Simulation summary

formula, symmetry, case, method, remark, highest-frequency Γ mode without LO–TO splitting [cm⁻¹], measured
rhombohedral InGa3Te2Se2, R3m, (0001)-plane biaxial strain: -1%, HSE06+D3(BJ), without LO-TO splitting, 304, -
monoclinic In2S2BrI, Cm, -, PET-OMat-S+D3(BJ) (machine-learned potential), without LO-TO splitting, 301, -
Si, Ia-3, -, PET-OMAD-S (machine-learned potential), without LO-TO splitting, 465, "Si (diamond, Fd-3m): highest zone-centre phonon = 521 cm⁻¹ (Raman scattering)"
hexagonal Ti4AuC2Sb, P-6m2, -, PBEsol, without LO-TO splitting, 618, -